Calculated properties

| Formula | Space group | Theory | Result |
|---|---|---|---|
| MgLaNi2Ga2 | C2/m | r2SCAN+rVV10 | volume per atom 17.8 A^3/atom |
| cubic NbO₂Sc₆Ta | No. 225 | PBEsol | volume per atom 16.7 A^3/atom |
| cubic InNb₆Ta | No. 200 | r²SCAN | intrinsic resistivity at 300 K 63.3 uOhm cm |
| Mg2SO | Cmmm | SCAN+rVV10 | energy of mixing ΔE_mix (reference states: MgS and MgO, both in space group P42/mnm) 73.22 meV/atom |